At the collision-limit rate theory on PW6B95-D3(BJ)//ωB97X-D3(BJ) level, the gas-phase ligand exchange YCp3 + AlH3 → YHCp2 + AlH2Cp (remark: not checked against measurements; no saddle was found, and the real rate may be far lower) shows a log10 rate constant (upper bound, cm3 molecule-1 s-1, 100 °C, high-P limit) of -19.4, a log10 rate constant (upper bound, cm3 molecule-1 s-1, 200 °C, high-P limit) of -16.4, a log10 rate constant (upper bound, cm3 molecule-1 s-1, 300 °C, high-P limit) of -14.5 and a log10 rate constant (upper bound, cm3 molecule-1 s-1, 400 °C, high-P limit) of -13.1.

According to collision-limit rate theory on r2SCAN-D4//ωB97X-D3(BJ), the gas-phase protolysis NiCl2 + H2O2 → Ni(OOH)Cl + HCl (remark: the same calculation in ωB97M-V missed its lab check on rates; no saddle was found, and the real rate may be far lower) has a log10 rate constant (upper bound, cm3 molecule-1 s-1, 100 °C, high-P limit) of -13.1, a log10 rate constant (upper bound, cm3 molecule-1 s-1, 200 °C, high-P limit) of -12.2, a log10 rate constant (upper bound, cm3 molecule-1 s-1, 300 °C, high-P limit) of -11.6 and a log10 rate constant (upper bound, cm3 molecule-1 s-1, 400 °C, high-P limit) of -11.1.

According to collision-limit rate theory on PBE0-D3(BJ)//ωB97X-D3(BJ), the gas-phase protolysis ZrF4 + (CH3)3CNH2 → Zr((CH3)3CNH)F3 + HF (remark: the same calculation in ωB97M-V missed its lab check on rates; no saddle was found, and the real rate may be far lower) has a log10 rate constant (upper bound, cm3 molecule-1 s-1, 100 °C, high-P limit) of -23.2, a log10 rate constant (upper bound, cm3 molecule-1 s-1, 200 °C, high-P limit) of -20.4, a log10 rate constant (upper bound, cm3 molecule-1 s-1, 300 °C, high-P limit) of -18.7 and a log10 rate constant (upper bound, cm3 molecule-1 s-1, 400 °C, high-P limit) of -17.4.

According to collision-limit rate theory on PW6B95-D3(BJ)//ωB97X-D3(BJ), the gas-phase ligand exchange Ni(CH2CHCH2)Cp + In(CH3)3 → Ni(CH3)Cp + In(CH2CHCH2)(CH3)2 (remark: not checked against measurements; no saddle was found, and the real rate may be far lower; one step's saddle wasn't found in DFT; needs a change of spin, so may be far slower; another path, which needs no crossing of spins, may set the rate) has an upper limit on log10 of the high-pressure limiting rate coefficient in cm³ molecule⁻¹ s⁻¹ for the triplet channel at 100 °C of -21.9, an upper limit on log10 of the high-pressure limiting rate coefficient in cm³ molecule⁻¹ s⁻¹ for the triplet channel at 200 °C of -18.9, an upper limit on log10 of the high-pressure limiting rate coefficient in cm³ molecule⁻¹ s⁻¹ for the triplet channel at 300 °C of -16.9 and an upper limit on log10 of the high-pressure limiting rate coefficient in cm³ molecule⁻¹ s⁻¹ for the triplet channel at 400 °C of -15.5.

At the collision-limit rate theory on ωB97M-V//ωB97X-D3(BJ) level, the bimolecular gas-phase exchange TaHF₄ + BH₃ → TaH₂F₃ + BH₂F (remark: not checked against measurements; no saddle was found, and the real rate may be far lower; the pair may be trapped as a complex) shows a log10 rate constant (upper bound, cm3 molecule-1 s-1, 100 °C, high-P limit) of -13.7, a log10 rate constant (upper bound, cm3 molecule-1 s-1, 200 °C, high-P limit) of -12.6, a log10 rate constant (upper bound, cm3 molecule-1 s-1, 300 °C, high-P limit) of -11.9 and a log10 rate constant (upper bound, cm3 molecule-1 s-1, 400 °C, high-P limit) of -11.4.